{"compound": "Ge(111), with one H on each top Ge atom", "system": "etch step (*Ge)3GeH + NF2(g) → (*Ge)3Ge• + NHF2(g) (NF2• taking H), 1.25 nm² cell", "method": "r2SCAN+rVV10", "N-H distance at the transition state (a bond that the reaction forms) [Å]": 1.48, "scissile Ge–H bond length in the transition structure [Å]": 1.67, "lower limit on the imaginary-mode frequency ν_i at the saddle point [cm⁻¹]": 935}
{"compound": "bare (001) face of beta-phase Mo2N", "system": "etch step *NH + HBr(g) → Br (on 3 Mo) + *NH-H (HBr splitting its H-Br bond; once the site has reacted with 1 HBr), periodic surface cell, 1.44 nm² in area", "method": "r2SCAN+rVV10", "remark": "r2SCAN+rVV10's magnetism here may be an artefact; the saddle covers only a later part of the step; the surface is metastable, as it has a lower form", "r(N-H) at the TS, bond formed [Å]": 1.34, "Br-H separation at the saddle point (bond broken in the reaction) [Å]": 6.01, "lower bound on the imaginary frequency of the first-order saddle point [cm⁻¹]": 1059}